Simulation summary

Formula; Symmetry; System; Method; Remark; Result; expt.
CaZnOSe; P6_3mc; -; PBEsol+D3; without LO-TO splitting; top optical phonon 613 cm⁻¹; -
Na2InRhCl6; R3; -; DFT-HSE06; -; net moment 0.2 μB per atom; -
In2Al5Sb7; R3m; -; MACE-MPA-0 (machine-learned potential); without LO-TO splitting; top optical phonon 286 cm⁻¹; -
RhAlI6; C2; -; DFT (LDA); -; mean electron mass 0.76 electron masses; -
ordered Hg0.25Cd0.75Te; Pmm2; -; DFT-PBEsol; -; energy of formation -0.3 eV per atom; -
Ca2CuO3; Immm; +1% uniaxial strain along [001]; DFT-r2SCAN; -; "density of states within about 0.2 eV of the Fermi level 0.118 states/eV per atom; energy relative to the unstrained cell 0.789 meV/atom; uniaxial stress, positive in tension 2.072 GPa"; -
ordered GaAs0.5Sb0.5; P-4m2; -; DFT-PBEsol; -; volume 26 Å³ per atom; -
CaRuCuSi2; I-4m2; -; SCAN; -; volume 16 Å³ per atom; -
Ba3Sr4O7; Immm; -; DFT-HSE06; -; calculated band gap 3.9 eV; -
ordered Hf0.5Zr1.5Hg; P4mm; -; DFT-HSE06; -; energy of formation -0.2 eV per atom; -
GeS; P3m1; -; r²SCAN+rVV10; -; "lattice constant a 3.465 Å; lattice constant c 4.532 Å; density 3.688 g/cm³; mean distance to the nearest neighbour 2.413 Å"; GeS (amorphous): density 3.31 g/cm³
PtSe6Br2; P-1; -; rVV10; -; calculated smallest direct gap 0.870 eV; -
Ta4FeCo; I422; -; DFT-HSE06; -; "elastic constant C33 399.2 GPa; elastic constant C44 60.93 GPa; Poisson's ratio (Hill average) 0.402; longitudinal speed of sound in a polycrystal 4.469 km/s; transverse speed of sound in a polycrystal 1.812 km/s; elastic Debye temperature 246.0 K"; -
CClN; Pmmn; at 6 GPa; HSE06+D3; -; calculated smallest direct gap 7.024 eV; -
V2W; C2/m; -; SevenNet-l3i5 (machine-learned potential); -; volume 14 Å³ per atom; -
Pt3Ag2Cu; P-3m1; -1% uniaxial strain along [11-20]; DFT-PBEsol; without LO-TO splitting; top optical phonon 242 cm⁻¹; -